Computed values

Calculations on orthorhombic Y₃Ge₅ with r2SCAN yield a minimum over directions of the r2SCAN phonon-limited resistivity ρ at 300 K of 67.95 μΩ cm, a ratio of the largest to the smallest principal resistivity calculated with r2SCAN of 4.28, a r2SCAN electron-phonon resistivity at 77 K in the Ziman approximation of 23.54 μΩ cm, a r2SCAN phonon-limited TCR at 300 K of 0.350 % per K, a Drude relaxation time at 300 K (r2SCAN) of 5.7 fs and a Drude plasma frequency calculated with r2SCAN of 2.65 eV.